First-principles data

Ir$_2$Mg$_2$Si (space group P4/mbm)
functional: DFT-PBEsol
density of states within about 0.2 eV of the Fermi energy: 0.471 states/eV per atom
G$_H$: 49.54 GPa
E$_{Hill}$: 133.5 GPa
C11: 246.5 GPa
C12: 215.4 GPa
C13: 70.68 GPa

CuSbF6 (space group R-3)
functional: DFT-r2SCAN
density of states within about 0.4 eV of the Fermi energy: 0.411 states/eV per atom
maximum site-projected spin moment: 0.091 μ_B